Calculated properties

Task: estimate the r²SCAN+rVV10 result for P63mc GaN(11-20) on Pnma MoO3(100).
Answer: work per unit area to separate the interface into two free surfaces 0.814 J m⁻², shortest film–substrate distance 2.00 Å and interfacial dipole -0.604 eV

Task: estimate the r²SCAN+rVV10 result for P41212 MgAs4(100) on Fd-3m Ge(110).
Answer: work per unit area to separate the interface into two free surfaces 1.02 J m⁻², shortest film–substrate distance 2.42 Å and interfacial dipole -0.737 eV

Task: estimate the r²SCAN+rVV10 result for a film of TaP(101) on RbCaF3(100).
Answer: shortest film–substrate distance 2.10 Å and interfacial dipole 2.63 eV

Q: What does r²SCAN+rVV10 with HSE06 band edges give for a Rb2PtCl6(110)/Ba3As2O8(01-12) junction, lattice match 2?
A: The ΔE_v (film relative to the substrate) is -0.588 eV and the ΔE_c (film relative to the substrate) is -3.84 eV.

Q: What does r²SCAN+rVV10 with HSE06 band edges give for a Ge2Sb2Te5(0001)/KAuO2(001) junction?
A: The ΔE_v (film relative to the substrate) is 0.646 eV and the ΔE_c (film relative to the substrate) is -1.92 eV.

Q: What does r²SCAN+rVV10 give for a film of NdZn(110) on ZnRh2O4(110) (remark: this method failed a lab check: work of separation)?
A: The work per unit area to separate the interface into two free surfaces is 4.93 J m⁻².

Task: estimate the r²SCAN+rVV10 with HSE06 band edges result for LaPb3(100) deposited on Si(100) (remark: this method failed a lab check: a barrier's change between two metals on one substrate).
Answer: Schottky barrier to the conduction band 0.549 eV and Schottky barrier to the valence band 0.566 eV

Q: What does r²SCAN+rVV10 give for Ag(111) on YF3(001) (β-YF3 structure) (remark: this method failed a lab check: a work of adhesion's change between two substrates)?
A: The reversible work per unit area to separate the interface into two free surfaces is 0.520 J m⁻², the work of adhesion (limited to the metal's work of cohesion) is 0.524 J m⁻² and the contact angle (CA) is 125 °.

Task: estimate the r²SCAN+rVV10 result for a film of Nb5Se4(110) on AgAlSe2(110), lattice match 2.
Answer: shortest film–substrate distance 2.48 Å and interfacial dipole -1.00 eV

Task: estimate the r²SCAN+rVV10 with HSE06 band edges result for C2/m Nb6C5(11-1) on F-43m LiAlGe(110) (remark: this method failed a lab check: a barrier's change between two metals on one substrate).
Answer: Schottky barrier to the conduction band 0.312 eV and Schottky barrier to the valence band 0.0131 eV

Q: What does r²SCAN+rVV10 with HSE06 band edges give for an InPS4(100)/BaSnO3(100) junction?
A: The ΔE_v (film relative to the substrate) is -0.692 eV and the ΔE_c (film relative to the substrate) is 0.190 eV.

Task: estimate the r²SCAN+rVV10 result for Ia-3 Ho2O3(110) on F-43m InP(110).
Answer: work per unit area to separate the interface into two free surfaces 0.759 J m⁻², shortest film–substrate distance 2.16 Å and interfacial dipole -1.71 eV

Q: What does r²SCAN+rVV10 with HSE06 band edges give for TiC(100) deposited on MgO(100) (remark: this method failed a lab check: a barrier's change between two metals on one substrate)?
A: The Schottky barrier to the conduction band is 3.27 eV and the Schottky barrier to the valence band is 3.43 eV.

Q: What does HSE06 + SOC give for a ZnS1−xTex (x = 0.5)/ZnS1−xTex (x = 0.1875) heterostructure, pseudomorphic on GaAs(001)?
A: The ΔE_c (second layer relative to the first layer) is -0.275 eV, the ΔE_v (first layer relative to the second layer) is 0.434 eV, the computed bandgap of the first layer is 2.15 eV and the computed bandgap of the second layer is 2.31 eV.

Task: estimate the r²SCAN+rVV10 result for the BiTeI/antimonene vdW heterojunction (remark: unreliable, as it has next to no gap).
Answer: areal binding energy 11.0 meV/Å^2, separation between the two sheets 3.73 Å and interfacial dipole 0.0183 eV

Task: estimate the r²SCAN+rVV10 result for a film of Zr2Si(001) on WC(10-10).
Answer: work per unit area to separate the interface into two free surfaces 4.86 J m⁻², shortest film–substrate distance 2.27 Å and ΔΦ (film relative to the substrate) -1.26 eV

Task: estimate the r²SCAN result for La5Si3 on Ge(111).
Answer: interface energy per unit area -0.640 J m⁻²

Q: What does r²SCAN+rVV10 with HSE06 band edges give for BiOI on PbI2?
A: The ΔE_c (top layer relative to the bottom layer) is -0.510 eV.

Task: estimate the r²SCAN+rVV10 result for P63/mmc Zr2N2S(0001) on P63/mmc WSe2(0001).
Answer: work per unit area to separate the interface into two free surfaces 0.371 J m⁻², shortest film–substrate distance 3.18 Å and interfacial dipole 0.0915 eV

Experimentally, ZnSe (F-43m) has a band gap of 2.82 eV (zincblende, 0 K).
Task: estimate the HSE06 result for ZnSe.
Answer: computed band-gap energy 2.48 eV

Q: What does r²SCAN+rVV10 give for Pnma SrCaSn(100) on P3221 SiO2(10-10)?
A: The shortest film–substrate distance is 2.15 Å.

Q: What does r²SCAN+rVV10 give for a film of Mo2N(001) on ScRh3(100)?
A: The work per unit area to separate the interface into two free surfaces is 4.19 J m⁻², the shortest film–substrate distance is 2.21 Å and the ΔΦ (film relative to the substrate) is -1.26 eV.

Task: estimate the r²SCAN+rVV10 with HSE06 band edges result for 1L-HfS2 in contact with AuIn2(111) (remark: this method failed a lab check: a barrier's change between two contacts, against spectra).
Answer: Schottky barrier to the conduction band 0.275 eV and Schottky barrier to the valence band 1.78 eV

Task: estimate the r²SCAN+rVV10 with HSE06 band edges result for the Mg(OH)2/SnSe2 vdW heterojunction (remark: unreliable, as it has next to no gap; this method failed a lab check: barrier for holes).
Answer: ΔE_v (bottom layer relative to the top layer) -0.459 eV